First-principles data

| Crystal | Case | Theory | Remark | Result |
|---|---|---|---|---|
| a-GaZnO (Ga:Zn = 5:1) | Ga atom (neighbours O at 1.82, 1.86, 1.90 and 1.94 Å; nearest metal Ga at 2.94 Å; 2.2 Å from the defect) at an O vacancy (charge +2; the missing O was bonded to 3 Ga; nearest metals Ga at 2.2 Å, Ga at 2.3 Å, Ga at 2.4 Å, Ga at 2.9 Å and Ga at 3.3 Å) | LAK on r2SCAN geometries | such values missed their lab check; a learned potential made the glass | ⁷¹Ga QCC (C_Q) -23.4 MHz; EFG tensor asymmetry 0.25 |
| a-In–Ga–Zn–O with cation ratio In:Ga:Zn = 3:2:1 | Ga atom (bonded to 4 O at 1.80 to 1.91 Å), pristine, quenched model 8 | r2SCAN | such values missed their lab check; a learned potential made the glass | ⁷¹Ga QCC (C_Q) 20.7 MHz; EFG tensor asymmetry 0.47 |
| a-GaZnO (Ga:Zn = 2:1) | Ga atom (bonded to 4 O; 3.99 Å from the defect) at interstitial H (charge -1; as a hydroxyl; nearest metals Ga at 2.4 Å, Zn at 2.4 Å, Zn at 2.5 Å, Ga at 3.0 Å and Ga at 3.4 Å) | r2SCAN | such values missed their lab check; a learned potential made the glass; metals trap two of the electrons; includes a lasting rearrangement of the glass; the sign means little, as η is near 1 | ⁷¹Ga QCC (C_Q) -8.4 MHz; EFG tensor asymmetry 0.92 |
| amorphous In-Ga-Zn oxide (In:Ga:Zn = 2:3:1) | Ga atom (bonded to 5 O; 3.47 Å from the defect) at interstitial H (charge +1; as a hydroxyl; nearest metals Ga at 2.6 Å, Ga at 2.6 Å, In at 2.7 Å, Zn at 2.8 Å and Ga at 2.8 Å) | LAK on r2SCAN geometries | such values missed their lab check; a learned potential made the glass; includes a lasting rearrangement of the glass | ⁷¹Ga QCC (C_Q) -14.9 MHz |
| a-In–Ga–Zn–O with cation ratio In:Ga:Zn = 1:3:6 | Ga atom (bonded to 5 O at 1.89 to 1.97 Å), pristine, quenched model 5 | r2SCAN | such values missed their lab check; a learned potential made the glass | ⁷¹Ga QCC (C_Q) -13.3 MHz; EFG tensor asymmetry 0.73 |
| amorphous In-Ga-Zn oxide (In:Ga:Zn = 2:1:2) | Ga atom (with a share of the trapped electrons; neighbours O at 1.92, 1.93 and 1.94 Å; nearest metal Zn at 2.45 Å; 1.74 Å from the defect) at an O vacancy (charge 0; the missing O was bonded to 1 In, 1 Ga and 1 Zn; nearest metals Ga at 1.7 Å, Zn at 1.8 Å, Zn at 2.6 Å, In at 2.9 Å and Ga at 3.7 Å) | HSE06 on r2SCAN geometries | such values missed their lab check; a learned potential made the glass | ⁷¹Ga QCC (C_Q) -25.4 MHz; EFG tensor asymmetry 0.33 |
| amorphous In-Ga-Zn oxide (In:Ga:Zn = 1:3:2) | Ga atom (bonded to 4 O; 3.27 Å from the defect) at an O vacancy (charge +2; the missing O was bonded to 1 In, 2 Ga and 1 Zn; nearest metals In at 2.0 Å, Ga at 2.3 Å, Zn at 2.4 Å, Ga at 2.4 Å and In at 2.7 Å) | r2SCAN | such values missed their lab check; a learned potential made the glass; includes a lasting rearrangement of the glass | ⁷¹Ga QCC (C_Q) -9.9 MHz; EFG tensor asymmetry 0.58 |
| a-In–Ga–Zn–O with cation ratio In:Ga:Zn = 2:1:1 | Ga atom (bonded to 4 O at 1.81 to 1.89 Å), pristine, quenched model 8 | r2SCAN | such values missed their lab check; a learned potential made the glass | ⁷¹Ga QCC (C_Q) -25.4 MHz; EFG tensor asymmetry 0.77 |
| Ga2O3 (amorphous) | Ga atom (bonded to 5 O; to 4 O without the defect; 2.49 Å from the defect) at interstitial H (charge -1; as H on metal; nearest metals Ga at 1.5 Å, Ga at 2.5 Å, Ga at 2.8 Å, Ga at 3.2 Å and Ga at 3.4 Å) | HSE06 on r2SCAN geometries | such values missed their lab check; a learned potential made the glass; usually not the lowest form at this charge; the sign means little, as η is near 1 | ⁷¹Ga QCC (C_Q) -21.4 MHz |
| a-GaZnO (Ga:Zn = 1:1) | Ga atom (bonded to 4 O at 1.80 to 1.88 Å) (the higher in coupling of 2 such), pristine, quenched model 6 | HSE06 on r2SCAN geometries | such values missed their lab check; a learned potential made the glass; the sign means little, as η is near 1 | ⁷¹Ga QCC (C_Q) -11.4 MHz |
| a-InGaO (In:Ga = 1:5) | Ga atom (bonded to 4 O; 2.65 Å from the defect) at interstitial H (charge -1; as a hydroxyl; nearest metals Ga at 2.3 Å, Ga at 2.7 Å, Ga at 2.7 Å, Ga at 2.7 Å and In at 2.8 Å) | r2SCAN | such values missed their lab check; a learned potential made the glass; metals trap two of the electrons, and in HSE06 such forms are almost never as stable as charge +1; includes a lasting rearrangement of the glass; the sign means little, as η is near 1 | ⁷¹Ga QCC (C_Q) -10.1 MHz; EFG tensor asymmetry 1 |
| a-GaZnO (Ga:Zn = 1:2) | Ga atom (neighbours O at 1.82, 1.83 and 1.85 Å; H at 1.71 Å; nearest metal Zn at 3.07 Å; 1.71 Å from the defect) at an O vacancy holding one H (charge +1; as H on metal; the missing O was bonded to 3 Ga; nearest metals Ga at 1.8 Å, Ga at 1.9 Å, Ga at 2.5 Å, Zn at 3.4 Å and Zn at 3.6 Å) | HSE06 on r2SCAN geometries | such values missed their lab check; a learned potential made the glass; includes a lasting rearrangement of the glass | ⁷¹Ga QCC (C_Q) 23.9 MHz; EFG tensor asymmetry 0.58 |
| a-In–Ga–Zn–O with cation ratio In:Ga:Zn = 4:1:1 | Ga atom (bonded to 5 O; 3.70 Å from the defect) at interstitial H (charge -1; as a hydroxyl; nearest metals In at 2.5 Å, In at 2.5 Å, Zn at 2.5 Å, In at 2.8 Å and In at 3.0 Å) | LAK on r2SCAN geometries | such values missed their lab check; a learned potential made the glass; metals trap two of the electrons, and in HSE06 such forms are almost never as stable as charge +1; includes a lasting rearrangement of the glass; the sign means little, as η is near 1 | ⁷¹Ga QCC (C_Q) -17.6 MHz |
| amorphous In-Ga-Zn oxide (In:Ga:Zn = 2:1:3) | Ga atom (bonded to 4 O at 1.82 to 1.90 Å), defect-free, quenched sample 6 | HSE06 on r2SCAN geometries | such values missed their lab check; a learned potential made the glass | ⁷¹Ga QCC (C_Q) 21.2 MHz |
| underdense amorphous InGaZnO4 of density 5.24 g/cm³ | Ga atom (with a share of the trapped electrons; neighbours O at 1.87, 1.89 and 1.92 Å; nearest metal Zn at 2.35 Å; 3.46 Å from the defect) at interstitial H (charge -1; as a hydroxyl; nearest metals Zn at 2.6 Å, In at 2.7 Å, Ga at 3.4 Å, Ga at 3.5 Å and Zn at 3.6 Å) | LAK on r2SCAN geometries | such values missed their lab check; a learned potential made the glass; metals trap two of the electrons, and in HSE06 such forms are almost never as stable as charge +1; includes a lasting rearrangement of the glass; the sign means little, as η is near 1 | ⁷¹Ga QCC (C_Q) -25.7 MHz; EFG tensor asymmetry 0.94 |
| a-In–Ga–Zn–O with cation ratio In:Ga:Zn = 1:4:1 | Ga atom (bonded to 4 O; 3.63 Å from the defect) at an O vacancy holding two H (charge 0; as two H on metals; the missing O was bonded to 1 In, 1 Ga and 2 Zn; nearest metals Zn at 1.9 Å, Zn at 2.0 Å, In at 2.2 Å, Ga at 2.3 Å and Ga at 3.6 Å) | r2SCAN | such values missed their lab check; a learned potential made the glass; includes a lasting rearrangement of the glass | ⁷¹Ga QCC (C_Q) 24.5 MHz; EFG tensor asymmetry 0.54 |
| a-In–Ga–Zn–O with cation ratio In:Ga:Zn = 3:1:1 | Ga atom (bonded to 4 O; 3.79 Å from the defect) at an O vacancy with one H 2.9 Å away (charge -1; as H on metal; the missing O was bonded to 2 In, 1 Ga and 1 Zn; the metals nearest to the vacant site are Ga at 1.4 Å, In at 2.0 Å, In at 2.2 Å, Zn at 2.4 Å and Ga at 3.2 Å) | LAK on r2SCAN geometries | such values missed their lab check; a learned potential made the glass; the structure isn't a minimum in HSE06; it may ionize in a larger cell; metals trap two of the electrons, and in HSE06 such forms are almost never as stable as charge +1 | ⁷¹Ga QCC (C_Q) -11.8 MHz |
| amorphous Ga-Zn oxide (Ga:Zn = 1:5) | Ga atom (bonded to 4 O; 3.22 Å from the defect) at an O vacancy with one H 2.4 Å away (charge -1; as H on metal; the missing O was bonded to 4 Zn; the metals nearest to the vacant site are Zn at 1.6 Å, Zn at 1.6 Å, Zn at 1.8 Å, Zn at 2.3 Å and Zn at 3.2 Å) | r2SCAN | such values missed their lab check; a learned potential made the glass; the structure isn't a minimum in HSE06; it may ionize in a larger cell; metals trap two of the electrons, and in HSE06 such forms are almost never as stable as charge +1 | ⁷¹Ga QCC (C_Q) -14.6 MHz; EFG tensor asymmetry 0.13 |
| a-In–Ga–Zn–O with cation ratio In:Ga:Zn = 1:1:4 | Ga atom (bonded to 4 O; 2.78 Å from the defect) at an O vacancy holding two H (charge +2; as one H on metal and a hydroxyl; the missing O was bonded to 2 In and 2 Zn; nearest metals In at 1.9 Å, Zn at 2.1 Å, Zn at 2.2 Å, Ga at 3.1 Å and In at 3.2 Å) | LAK on r2SCAN geometries | such values missed their lab check; a learned potential made the glass | ⁷¹Ga QCC (C_Q) -27.6 MHz |
| a-In–Ga–Zn–O with cation ratio In:Ga:Zn = 10:1:1 | Ga atom (bonded to 4 O at 1.81 to 1.87 Å), pristine, quenched model 5 | r2SCAN | such values missed their lab check; a learned potential made the glass | ⁷¹Ga QCC (C_Q) -8.8 MHz; EFG tensor asymmetry 0.77 |
| a-In–Ga–Zn–O with cation ratio In:Ga:Zn = 5:1:6 | Ga atom (bonded to 5 O; 2.95 Å from the defect) at interstitial H (charge -1; as H on metal; nearest metals In at 1.8 Å, Ga at 2.2 Å, Zn at 2.6 Å, Zn at 2.7 Å and Ga at 2.9 Å) | LAK on r2SCAN geometries | such values missed their lab check; a learned potential made the glass; usually not the lowest form at this charge | ⁷¹Ga QCC (C_Q) 14.4 MHz |
| amorphous In-Ga oxide (In:Ga = 1:2) | Ga atom (bonded to 4 O; 2.50 Å from the defect) at interstitial H (charge -1; as a hydroxyl; nearest metals Ga at 2.5 Å, Ga at 2.6 Å, In at 2.9 Å, In at 3.1 Å and Ga at 3.3 Å) | HSE06 on r2SCAN geometries | such values missed their lab check; a learned potential made the glass; it may ionize in a larger cell; metals trap two of the electrons, and in HSE06 such forms are almost never as stable as charge +1 | ⁷¹Ga QCC (C_Q) 20.2 MHz |
| a-In–Ga–Zn–O with cation ratio In:Ga:Zn = 1:2:1 | Ga atom (bonded to 4 O; 3.17 Å from the defect) at an O vacancy holding one H (charge -1; as H on metal; the missing O was bonded to 2 Ga and 1 Zn; nearest metals Ga at 1.4 Å, Ga at 2.1 Å, Zn at 2.6 Å, Ga at 2.9 Å and Ga at 3.1 Å) | HSE06 on r2SCAN geometries | such values missed their lab check; a learned potential made the glass; it may ionize in a larger cell; metals trap two of the electrons, and in HSE06 such forms are almost never as stable as charge +1 | ⁷¹Ga QCC (C_Q) 22.9 MHz |
| a-In–Ga–Zn–O with cation ratio In:Ga:Zn = 3:1:2 | Ga atom (bonded to 4 O; 3.33 Å from the defect) at an O vacancy holding one H (charge -1; as H on metal; the missing O was bonded to 1 In, 1 Ga and 2 Zn; nearest metals Ga at 2.0 Å, Zn at 2.1 Å, Zn at 2.1 Å, In at 2.5 Å and Ga at 3.3 Å) | HSE06 on r2SCAN geometries | such values missed their lab check; a learned potential made the glass; it may ionize in a larger cell; metals trap two of the electrons, and in HSE06 such forms are almost never as stable as charge +1 | ⁷¹Ga QCC (C_Q) 8.9 MHz |
| a-InGaO (In:Ga = 2:1) | Ga atom (neighbours O at 1.89, 1.95, 1.97 and 1.98 Å; H at 1.65 Å; nearest metal Ga at 3.10 Å; 1.65 Å from the defect) at an O vacancy holding one H (charge +1; as H on metal; the missing O was bonded to 1 In and 2 Ga; nearest metals In at 1.6 Å, Ga at 1.9 Å, Ga at 3.2 Å, In at 3.2 Å and Ga at 3.3 Å) | HSE06 on r2SCAN geometries | such values missed their lab check; a learned potential made the glass; includes a lasting rearrangement of the glass; the sign means little, as η is near 1 | ⁷¹Ga QCC (C_Q) 10.0 MHz; EFG tensor asymmetry 0.96 |